Crystal, Space group, Method, "Optical dielectric constant (real part, 633 nm)", ε″(633 nm)
trigonal Fe2Co3Ge, No. 164, r2SCAN meta-GGA, -4.5, 22
Y3Cu4Ag2, C2/m, r2SCAN meta-GGA, -12, 9.1
MgPd2Sn2, Pmmn, r2SCAN meta-GGA, -8.6, 18
hexagonal La3RhIr2Sn3, No. 189, r2SCAN meta-GGA, 5.6, 19
ScZrInAl, P4mm, r2SCAN meta-GGA, 2.2, 17
tetragonal LaMgCuGa2, No. 119, r2SCAN meta-GGA, -3.0, 17
orthorhombic CaAg6Sn6, No. 71, r2SCAN meta-GGA, -16, 27
orthorhombic Rh2SnP, No. 59, r2SCAN meta-GGA, 2.6, 18
tetragonal Au2HfIn, No. 123, r2SCAN meta-GGA, -5.4, 19
tetragonal Fe5Ga2Al, No. 139, r2SCAN meta-GGA, 1.1, 15
tetragonal Ag2ZnAl3, No. 123, r2SCAN meta-GGA, -24, 18
cubic Cr3Al, No. 223, r2SCAN meta-GGA, 11, 19
cubic TiMnNiGa, No. 216, r2SCAN meta-GGA, 1.7, 24
orthorhombic Zr3Ni2Si3, No. 63, r2SCAN meta-GGA, 5.7, 19
orthorhombic V12WGe3, No. 47, r2SCAN meta-GGA, -3.0, 28
hexagonal CaPd3Si2, No. 191, r2SCAN meta-GGA, -6.2, 10